{"compound": "trigonal Sc2AlF9", "space_group": "P-3m1", "method": "r²SCAN+SOC", "valence spin splitting [meV]": 0.00, "valence spin splitting coefficient α [eV Å]": 0.00, "conduction spin splitting [meV]": 0.00, "conduction spin splitting coefficient α [eV Å]": 0.00}
{"compound": "triclinic C15H8ClNO2", "space_group": "P-1", "method": "r²SCAN+SOC", "valence spin splitting [meV]": 0.00, "valence spin splitting coefficient α [eV Å]": 0.00, "conduction spin splitting [meV]": 0.00, "conduction spin splitting coefficient α [eV Å]": 0.00}
{"compound": "monoclinic Ac2NSeBr", "space_group": "C2/m", "method": "r²SCAN+SOC", "valence spin splitting [meV]": 0.00, "valence spin splitting coefficient α [eV Å]": 0.00, "conduction spin splitting [meV]": 0.00, "conduction spin splitting coefficient α [eV Å]": 0.00}
{"compound": "monoclinic InNb(PO4)2(SO4)", "space_group": "Cc", "method": "r²SCAN+SOC", "valence spin splitting [meV]": 1, "conduction spin splitting [meV]": 0.00}
{"compound": "orthorhombic FrLuHgS3", "space_group": "Cmcm", "method": "r²SCAN+SOC", "valence spin splitting [meV]": 0.00, "valence spin splitting coefficient α [eV Å]": 0.00, "conduction spin splitting [meV]": 0.00, "conduction spin splitting coefficient α [eV Å]": 0.00}
{"compound": "C14H14O4", "space_group": "P21", "method": "r²SCAN+SOC", "valence spin splitting [meV]": 0.00, "conduction spin splitting [meV]": 0.00}
{"compound": "C13H15Cl4NO4", "space_group": "P21", "method": "r²SCAN+SOC", "valence spin splitting [meV]": 0.00, "conduction spin splitting [meV]": 0.00}
{"compound": "Rb2NiS2", "space_group": "Immm", "method": "r²SCAN+SOC", "valence spin splitting [meV]": 0.00, "valence spin splitting coefficient α [eV Å]": 0.00, "conduction spin splitting [meV]": 0.00, "conduction spin splitting coefficient α [eV Å]": 0.00}
{"compound": "CaIn2P2", "space_group": "P63/mmc", "method": "r²SCAN+SOC", "valence spin splitting [meV]": 0.00, "valence spin splitting coefficient α [eV Å]": 0.00, "conduction spin splitting [meV]": 0.00, "conduction spin splitting coefficient α [eV Å]": 0.00}
{"compound": "rhombohedral RbNaIn2Br6", "space_group": "R3", "method": "r²SCAN+SOC", "valence spin splitting [meV]": 0.00, "valence spin splitting coefficient α [eV Å]": 0.06, "conduction spin splitting [meV]": 0.00, "conduction spin splitting coefficient α [eV Å]": 0.07}
{"compound": "monoclinic potassium hexachlorohafnate", "space_group": "P2_1/c", "method": "r²SCAN+SOC", "valence spin splitting [meV]": 0.00, "valence spin splitting coefficient α [eV Å]": 0.00, "conduction spin splitting [meV]": 0.00, "conduction spin splitting coefficient α [eV Å]": 0.00}
{"compound": "monoclinic C16H18FNO2", "space_group": "C2", "method": "r²SCAN+SOC", "valence spin splitting [meV]": 0.00, "conduction spin splitting [meV]": 0.00}